Compound & Space group & Case & Functional & Remark & Result \\
\hline
W$_2$GeSi$_3$ & Immm, no. 71 & (0 1 0)-oriented surface, 11.9 Å slab & HSE06 & - & calculated band gap E$_g$ 0.0 eV \\
GaAl4AsSb4 & R3m & (11-20) surface, 4.3 Å film & HSE06 & - & ionisation energy 5.6 eV \\
Al$_2$B$_5$N$_7$ & Cm, no. 8 & neutral missing B atom (site 2 of 3), calculated in a cell of 42 atoms & rVV10 & - & mean outward displacement of first-shell atoms from the defect site -0.057 Å; largest host-atom relaxation distance 0.486 Å \\
TaPd2 & Immm & - & HISS+SOC & - & N(E) within ~0.2 eV of E$_F$ 0.454 states/eV per atom; average electron speed at the Fermi level 6.209 10⁵ m/s \\
calcium ruthenium hydride (Ca$_2$RuH$_6$) & Fm$\bar{3}$m, no. 225 & - & HSE06 & - & longitudinal sound velocity v$_l$ (polycrystalline) 6.052 km s⁻¹; aggregate shear-wave velocity V$_S$ 3.681 km s⁻¹; Debye temperature derived from elastic moduli 556.3 K \\
strontium iridium copper silicide (Sr$_2$Ir$_2$CuSi$_3$) & Amm2, no. 38 & (0 1 0)-oriented surface, 4.2 Å slab & LDA & doubtful: it includes the strain energy of another functional's geometry & surface energy γ 1.6 J/m² \\
MgFeCo3O8 & R-3m & neutral Xe interstitial, 26-atom cell & PBEsol & - & largest host-atom relaxation distance 1.662 Å \\
nickel tantalum sulfide (NiTa$_2$S$_6$) & C2/m, no. 12 & sheet, layer number N = 1 & r²SCAN+rVV10 & - & calculated band gap E$_g$ 0.0 eV \\